Calculated properties

Task: estimate the LDA result for MoInO₄ in Cmmm, orthorhombic.
Answer: net magnetic moment μ 0.16 Bohr magnetons per atom

Q: What does GGA-PBEsol give for BaPdS₂O₆ in C2/c, monoclinic?
A: The mean atomic volume is 16.1 Å^3/atom.